Simulation summary

[PBE0-D3(BJ)//ωB97X-D3(BJ)] gas-phase ligand exchange WH2Cp2 + Al(C2H5)3 → WH(C2H5)Cp2 + AlH(C2H5)2 (remark: not checked against measurements): heat of reaction ΔH at 298 K = 66.1 kJ mol⁻¹
[PW6B95-D3(BJ)//ωB97X-D3(BJ)] gas-phase oxygen transfer Ir(EtCp)(CO) + N2O → IrO(EtCp)(CO) + N2 (remark: the same calculation in ωB97M-V missed its lab check on transition metals' reaction enthalpies; strong spin-orbit coupling is left out): heat of reaction ΔH at 298 K = -231.6 kJ mol⁻¹